Simulation summary

1. 4H-SiC (P63mc, hexagonal), complex of fluorine on the carbon site and vanadium on the silicon site, 4H polytype, charge +1, spin 3/2, on the hexagonal site of C and the quasi-cubic site of Si, about C1 symmetry, nucleus: Si with 4 C at 1.85 to 1.89 Å, 3.08 Å from the atom with the most spin: DD-PBE0 on HSE06 geometries (remark: this charge is never the stable one; a state with opposed spins is lower; the ground state is unsure; the isotropic part lacks core polarization) A_iso(²⁹Si) -21.1 MHz, A_dip(²⁹Si) (A∥ = A_iso + 2A_dip) -0.72 MHz
2. diamond cubic Si, Bi_Si-Zn_Si, charge 0, spin 1/2, about Cs symmetry, nucleus: Si with 3 Si at 2.33 to 2.35 Å and 1 Bi at 2.63 Å, 6.25 Å from the atom with the most spin: r2SCAN on HSE06 geometries (remark: probably depends on the cell's size; the isotropic part lacks core polarization) A_iso(²⁹Si) -4.52 MHz, A_dip(²⁹Si) (A∥ = A_iso + 2A_dip) -3.27 MHz